DFT results

Within HSE06 with spin–orbit coupling, holes in Ba2GeSe4 (P21/m) is found to have a thermoelectric power (TEP) at 900 K with doping of 1e+18 per cubic centimetre of 646 uV/K, a thermoelectric power (TEP) at 900 K with doping of 1e+19 per cubic centimetre of 448 uV/K, a thermoelectric power (TEP) at 900 K with doping of 1e+20 per cubic centimetre of 255 uV/K and a thermoelectric power (TEP) at 900 K with doping of 1e+21 per cubic centimetre of 91 uV/K.
Within HSE06 with spin–orbit coupling, electrons in the conduction band of Ag3NbSe2S2 (Cmm2, no. 35) is found to have a thermoelectric power (TEP) at 900 K with doping of 1e+18 per cubic centimetre of -745 uV/K, a thermoelectric power (TEP) at 900 K with doping of 1e+19 per cubic centimetre of -547 uV/K, a thermoelectric power (TEP) at 900 K with doping of 1e+20 per cubic centimetre of -349 uV/K and a thermoelectric power (TEP) at 900 K with doping of 1e+21 per cubic centimetre of -154 uV/K.
Electrons in the conduction band of Ag2CdGeO4 (I-4, no. 82) was studied in r2SCAN with spin–orbit coupling (remark: The undoped crystal's own electrons and holes change the coefficient by 10 μV/K or more up to 10¹⁹ per cm³ at 300 K, up to 10²⁰ at 600 K and up to 10²⁰ at 900 K, and the second set's often at heavier doping and lower temperature too. Those values hang on the overlap, and on giving electrons and holes the same relaxation time. r2SCAN can close a real gap. HSE06 gives these bands a gap of 0.83 eV), where its thermoelectric power (TEP) at 900 K with doping of 1e+18 per cubic centimetre equals -58 uV/K, its thermoelectric power (TEP) at 900 K with doping of 1e+19 per cubic centimetre equals -60 uV/K and its thermoelectric power (TEP) at 900 K with doping of 1e+20 per cubic centimetre equals -75 uV/K.
Holes in TiP2S6 (Fdd2) was studied in r2SCAN with spin–orbit coupling, where its thermoelectric power (TEP) at 900 K with doping of 1e+18 per cubic centimetre equals 753 uV/K, its thermoelectric power (TEP) at 900 K with doping of 1e+19 per cubic centimetre equals 556 uV/K, its thermoelectric power (TEP) at 900 K with doping of 1e+20 per cubic centimetre equals 357 uV/K and its thermoelectric power (TEP) at 900 K with doping of 1e+21 per cubic centimetre equals 156 uV/K.
Electrons in Sr2CaMoO6 (P21/c) was studied in HSE06 with spin–orbit coupling, where its thermoelectric power (TEP) at 900 K with doping of 1e+18 per cubic centimetre equals -759 uV/K, its thermoelectric power (TEP) at 900 K with doping of 1e+19 per cubic centimetre equals -561 uV/K, its thermoelectric power (TEP) at 900 K with doping of 1e+20 per cubic centimetre equals -364 uV/K and its thermoelectric power (TEP) at 900 K with doping of 1e+21 per cubic centimetre equals -176 uV/K.
Electrons in Pb3O4 (P42/mbc) was studied in HSE06 with spin–orbit coupling, where its thermoelectric power (TEP) at 900 K with doping of 1e+18 per cubic centimetre equals -512 uV/K, its thermoelectric power (TEP) at 900 K with doping of 1e+19 per cubic centimetre equals -317 uV/K and its thermoelectric power (TEP) at 900 K with doping of 1e+20 per cubic centimetre equals -141 uV/K.
Within HSE06 with spin–orbit coupling, electrons in the conduction band of Sr3AlAs3 (Cmce, no. 64) is found to have a thermoelectric power (TEP) at 900 K with doping of 1e+18 per cubic centimetre of -584 uV/K, a thermoelectric power (TEP) at 900 K with doping of 1e+19 per cubic centimetre of -388 uV/K, a thermoelectric power (TEP) at 900 K with doping of 1e+20 per cubic centimetre of -208 uV/K and a thermoelectric power (TEP) at 900 K with doping of 1e+21 per cubic centimetre of -82 uV/K.
Within r2SCAN with spin–orbit coupling, electrons in the conduction band of C6H4Cu2N4S2 (P21/c, no. 14) (remark: The undoped crystal's own electrons and holes change the coefficient by 10 μV/K or more up to 10¹⁹ per cm³ at 900 K, and the second set's often at heavier doping and lower temperature too. Those values, of which some even have their sign reversed, hang on the gap, and on giving electrons and holes the same relaxation time. r2SCAN usually makes a gap too narrow. HSE06 gives these bands a gap of 2.05 eV; The electrons are so heavy that they may hop rather than move in bands, which the calculation assumes) is found to have a thermoelectric power (TEP) at 900 K with doping of 1e+18 per cubic centimetre of 268 uV/K, a thermoelectric power (TEP) at 900 K with doping of 1e+19 per cubic centimetre of -446 uV/K, a thermoelectric power (TEP) at 900 K with doping of 1e+20 per cubic centimetre of -370 uV/K and a thermoelectric power (TEP) at 900 K with doping of 1e+21 per cubic centimetre of -165 uV/K.
Within r2SCAN with spin–orbit coupling, electrons in the conduction band of ordered Mg0.5Zn0.5O (I-42d, no. 122) is found to have a thermoelectric power (TEP) at 900 K with doping of 1e+18 per cubic centimetre of -487 uV/K, a thermoelectric power (TEP) at 900 K with doping of 1e+19 per cubic centimetre of -292 uV/K and a thermoelectric power (TEP) at 900 K with doping of 1e+20 per cubic centimetre of -121 uV/K.
P-type carriers in Sc3VO7 (C2221, no. 20) was studied in HSE06 with spin–orbit coupling, where its thermoelectric power (TEP) at 900 K with doping of 1e+18 per cubic centimetre equals 775 uV/K, its thermoelectric power (TEP) at 900 K with doping of 1e+19 per cubic centimetre equals 576 uV/K, its thermoelectric power (TEP) at 900 K with doping of 1e+20 per cubic centimetre equals 380 uV/K and its thermoelectric power (TEP) at 900 K with doping of 1e+21 per cubic centimetre equals 199 uV/K.
Within HSE06 with spin–orbit coupling, p-type carriers in Rb2CuTaS4 (Fddd, no. 70) is found to have a thermoelectric power (TEP) at 900 K with doping of 1e+18 per cubic centimetre of 810 uV/K, a thermoelectric power (TEP) at 900 K with doping of 1e+19 per cubic centimetre of 611 uV/K, a thermoelectric power (TEP) at 900 K with doping of 1e+20 per cubic centimetre of 413 uV/K and a thermoelectric power (TEP) at 900 K with doping of 1e+21 per cubic centimetre of 215 uV/K.
Within HSE06 with spin–orbit coupling, p-type carriers in AgCd2GaTe4 (I-42m, no. 121) is found to have a thermoelectric power (TEP) at 900 K with doping of 1e+18 per cubic centimetre of 616 uV/K, a thermoelectric power (TEP) at 900 K with doping of 1e+19 per cubic centimetre of 420 uV/K, a thermoelectric power (TEP) at 900 K with doping of 1e+20 per cubic centimetre of 231 uV/K and a thermoelectric power (TEP) at 900 K with doping of 1e+21 per cubic centimetre of 86 uV/K.
Within r2SCAN with spin–orbit coupling, electrons in the conduction band of Nd2O2S (neodymium oxysulfide) (P-3m1, no. 164) is found to have a thermoelectric power (TEP) at 900 K with doping of 1e+18 per cubic centimetre of -646 uV/K, a thermoelectric power (TEP) at 900 K with doping of 1e+19 per cubic centimetre of -448 uV/K, a thermoelectric power (TEP) at 900 K with doping of 1e+20 per cubic centimetre of -255 uV/K and a thermoelectric power (TEP) at 900 K with doping of 1e+21 per cubic centimetre of -100 uV/K.
P-type carriers in BaZn2O3 (Immm, no. 71) was studied in HSE06 with spin–orbit coupling, where its thermoelectric power (TEP) at 900 K with doping of 1e+18 per cubic centimetre equals 742 uV/K, its thermoelectric power (TEP) at 900 K with doping of 1e+19 per cubic centimetre equals 543 uV/K, its thermoelectric power (TEP) at 900 K with doping of 1e+20 per cubic centimetre equals 346 uV/K and its thermoelectric power (TEP) at 900 K with doping of 1e+21 per cubic centimetre equals 159 uV/K.
Within r2SCAN with spin–orbit coupling, electrons in the conduction band of MgSc2HfS6 (R3, no. 146) is found to have a thermoelectric power (TEP) at 900 K with doping of 1e+18 per cubic centimetre of -815 uV/K, a thermoelectric power (TEP) at 900 K with doping of 1e+19 per cubic centimetre of -617 uV/K, a thermoelectric power (TEP) at 900 K with doping of 1e+20 per cubic centimetre of -419 uV/K and a thermoelectric power (TEP) at 900 K with doping of 1e+21 per cubic centimetre of -223 uV/K.
Within HSE06 hybrid DFT, electrons in TmBi (Fm-3m) is found to have a thermoelectric power (TEP) at 900 K with doping of 1e+18 per cubic centimetre of -15 uV/K, a thermoelectric power (TEP) at 900 K with doping of 1e+19 per cubic centimetre of -15 uV/K, a thermoelectric power (TEP) at 900 K with doping of 1e+20 per cubic centimetre of -17 uV/K and a thermoelectric power (TEP) at 900 K with doping of 1e+21 per cubic centimetre of -26 uV/K.
P-type carriers in Li4SnS4 (lithium orthothiostannate) (Pnma, no. 62) was studied in r2SCAN with spin–orbit coupling, where its thermoelectric power (TEP) at 900 K with doping of 1e+18 per cubic centimetre equals 754 uV/K, its thermoelectric power (TEP) at 900 K with doping of 1e+19 per cubic centimetre equals 556 uV/K, its thermoelectric power (TEP) at 900 K with doping of 1e+20 per cubic centimetre equals 360 uV/K and its thermoelectric power (TEP) at 900 K with doping of 1e+21 per cubic centimetre equals 178 uV/K.
P-type carriers in TmAgSn (P63mc, no. 186) was studied in HSE06 hybrid DFT, where its thermoelectric power (TEP) at 900 K with doping of 1e+18 per cubic centimetre equals -28 uV/K, its thermoelectric power (TEP) at 900 K with doping of 1e+19 per cubic centimetre equals -28 uV/K, its thermoelectric power (TEP) at 900 K with doping of 1e+20 per cubic centimetre equals -27 uV/K and its thermoelectric power (TEP) at 900 K with doping of 1e+21 per cubic centimetre equals 10 uV/K.
P-type carriers in ordered InAs0.25P0.75 (Amm2, no. 38) was studied in r2SCAN with spin–orbit coupling (remark: The undoped crystal's own electrons and holes change the coefficient by 10 μV/K or more up to 10¹⁸ per cm³ at 900 K, and the second set's often at heavier doping and lower temperature too. Those values hang on the gap, and on giving electrons and holes the same relaxation time. r2SCAN usually makes a gap too narrow. HSE06 gives these bands a gap of 1.06 eV), where its thermoelectric power (TEP) at 900 K with doping of 1e+18 per cubic centimetre equals 525 uV/K, its thermoelectric power (TEP) at 900 K with doping of 1e+19 per cubic centimetre equals 466 uV/K, its thermoelectric power (TEP) at 900 K with doping of 1e+20 per cubic centimetre equals 277 uV/K and its thermoelectric power (TEP) at 900 K with doping of 1e+21 per cubic centimetre equals 114 uV/K.
P-type carriers in ordered Mg0.25Hg0.5Cd0.25Se (I-42m, no. 121) was studied in HSE06 with spin–orbit coupling, where its thermoelectric power (TEP) at 900 K with doping of 1e+18 per cubic centimetre equals 666 uV/K, its thermoelectric power (TEP) at 900 K with doping of 1e+19 per cubic centimetre equals 483 uV/K, its thermoelectric power (TEP) at 900 K with doping of 1e+20 per cubic centimetre equals 290 uV/K and its thermoelectric power (TEP) at 900 K with doping of 1e+21 per cubic centimetre equals 131 uV/K.
Within r2SCAN with spin–orbit coupling, holes in KMg(NH)(NH2) (Pnma) is found to have a thermoelectric power (TEP) at 900 K with doping of 1e+18 per cubic centimetre of 742 uV/K, a thermoelectric power (TEP) at 900 K with doping of 1e+19 per cubic centimetre of 543 uV/K, a thermoelectric power (TEP) at 900 K with doping of 1e+20 per cubic centimetre of 344 uV/K and a thermoelectric power (TEP) at 900 K with doping of 1e+21 per cubic centimetre of 136 uV/K.
P-type carriers in KAgF4 (potassium tetrafluoroargentate(III)) (I4/mcm, no. 140) was studied in r2SCAN with spin–orbit coupling (remark: The holes are so heavy that they may hop rather than move in bands, which the calculation assumes), where its thermoelectric power (TEP) at 900 K with doping of 1e+18 per cubic centimetre equals 858 uV/K, its thermoelectric power (TEP) at 900 K with doping of 1e+19 per cubic centimetre equals 660 uV/K, its thermoelectric power (TEP) at 900 K with doping of 1e+20 per cubic centimetre equals 462 uV/K and its thermoelectric power (TEP) at 900 K with doping of 1e+21 per cubic centimetre equals 262 uV/K.
Within HSE06 with spin–orbit coupling, p-type carriers in CdSe (cadmium selenide) (P63mc, no. 186) is found to have a thermoelectric power (TEP) at 900 K with doping of 1e+18 per cubic centimetre of 649 uV/K, a thermoelectric power (TEP) at 900 K with doping of 1e+19 per cubic centimetre of 451 uV/K, a thermoelectric power (TEP) at 900 K with doping of 1e+20 per cubic centimetre of 257 uV/K and a thermoelectric power (TEP) at 900 K with doping of 1e+21 per cubic centimetre of 106 uV/K.
Electrons in the conduction band of RbPaF6 (Cmme, no. 67) was studied in r2SCAN with spin–orbit coupling (remark: The electrons are so heavy that they may hop rather than move in bands, which the calculation assumes), where its thermoelectric power (TEP) at 900 K with doping of 1e+18 per cubic centimetre equals -806 uV/K, its thermoelectric power (TEP) at 900 K with doping of 1e+19 per cubic centimetre equals -607 uV/K, its thermoelectric power (TEP) at 900 K with doping of 1e+20 per cubic centimetre equals -408 uV/K and its thermoelectric power (TEP) at 900 K with doping of 1e+21 per cubic centimetre equals -204 uV/K.
Within HSE06 with spin–orbit coupling, electrons in Ba3Ag2Te4 (C2/m) is found to have a thermoelectric power (TEP) at 900 K with doping of 1e+18 per cubic centimetre of -603 uV/K, a thermoelectric power (TEP) at 900 K with doping of 1e+19 per cubic centimetre of -406 uV/K, a thermoelectric power (TEP) at 900 K with doping of 1e+20 per cubic centimetre of -215 uV/K and a thermoelectric power (TEP) at 900 K with doping of 1e+21 per cubic centimetre of -74 uV/K.
P-type carriers in Sr6N2Te3 (I4/mmm, no. 139) was studied in HSE06 with spin–orbit coupling, where its thermoelectric power (TEP) at 900 K with doping of 1e+18 per cubic centimetre equals 765 uV/K, its thermoelectric power (TEP) at 900 K with doping of 1e+19 per cubic centimetre equals 568 uV/K, its thermoelectric power (TEP) at 900 K with doping of 1e+20 per cubic centimetre equals 371 uV/K and its thermoelectric power (TEP) at 900 K with doping of 1e+21 per cubic centimetre equals 188 uV/K.
Within HSE06 with spin–orbit coupling, electrons in CaZn2(PO4)2 (P-1) is found to have a thermoelectric power (TEP) at 900 K with doping of 1e+18 per cubic centimetre of -552 uV/K, a thermoelectric power (TEP) at 900 K with doping of 1e+19 per cubic centimetre of -356 uV/K and a thermoelectric power (TEP) at 900 K with doping of 1e+20 per cubic centimetre of -171 uV/K.
Holes in TiGeO4 (P21/c) was studied in r2SCAN with spin–orbit coupling, where its thermoelectric power (TEP) at 900 K with doping of 1e+18 per cubic centimetre equals 704 uV/K, its thermoelectric power (TEP) at 900 K with doping of 1e+19 per cubic centimetre equals 505 uV/K, its thermoelectric power (TEP) at 900 K with doping of 1e+20 per cubic centimetre equals 309 uV/K and its thermoelectric power (TEP) at 900 K with doping of 1e+21 per cubic centimetre equals 133 uV/K.
P-type carriers in BaAsS2 (P21/c, no. 14) was studied in HSE06 with spin–orbit coupling, where its thermoelectric power (TEP) at 900 K with doping of 1e+18 per cubic centimetre equals 726 uV/K, its thermoelectric power (TEP) at 900 K with doping of 1e+19 per cubic centimetre equals 528 uV/K, its thermoelectric power (TEP) at 900 K with doping of 1e+20 per cubic centimetre equals 329 uV/K and its thermoelectric power (TEP) at 900 K with doping of 1e+21 per cubic centimetre equals 126 uV/K.
Holes in γ-Si3N4 (Fd-3m) was studied in HSE06 with spin–orbit coupling, where its thermoelectric power (TEP) at 900 K with doping of 1e+18 per cubic centimetre equals 834 uV/K, its thermoelectric power (TEP) at 900 K with doping of 1e+19 per cubic centimetre equals 636 uV/K, its thermoelectric power (TEP) at 900 K with doping of 1e+20 per cubic centimetre equals 438 uV/K and its thermoelectric power (TEP) at 900 K with doping of 1e+21 per cubic centimetre equals 241 uV/K.
Within r2SCAN with spin–orbit coupling, electrons in the conduction band of defect chalcopyrite zinc gallium telluride is found to have a thermoelectric power (TEP) at 900 K with doping of 1e+18 per cubic centimetre of -640 uV/K, a thermoelectric power (TEP) at 900 K with doping of 1e+19 per cubic centimetre of -448 uV/K, a thermoelectric power (TEP) at 900 K with doping of 1e+20 per cubic centimetre of -260 uV/K and a thermoelectric power (TEP) at 900 K with doping of 1e+21 per cubic centimetre of -113 uV/K.
Electrons in the conduction band of low-temperature germanium(IV) sulfide (Fdd2, no. 43) was studied in HSE06 with spin–orbit coupling, where its thermoelectric power (TEP) at 900 K with doping of 1e+18 per cubic centimetre equals -742 uV/K, its thermoelectric power (TEP) at 900 K with doping of 1e+19 per cubic centimetre equals -544 uV/K, its thermoelectric power (TEP) at 900 K with doping of 1e+20 per cubic centimetre equals -346 uV/K and its thermoelectric power (TEP) at 900 K with doping of 1e+21 per cubic centimetre equals -156 uV/K.